First-principles data

- MgVBe2 (Pmm2): DFT (r2SCAN) formation energy per atom 0.03 eV/atom
- BiHgLiSnSr2(11-24) surface (P3m1): DFT (r2SCAN) specific surface energy 0.64 J/m2
- Ag3LaNi2Sb4 (Pc), ISPIN = 1: r²SCAN+rVV10 volumetric mass density 8.36 g/cm3, cohesive energy per atom 3.86 eV/atom, density of states at the Fermi level 0.346 per eV per atom
- Fe3RhGe4 (R3): DFT (r2SCAN) max. atomic moment 2.23 μ_B, μ0M 0.00 T, magnitude of the spin polarization at the Fermi level 0.00 %, E(lowest non-FM order) − E(FM) -27 meV per magnetic atom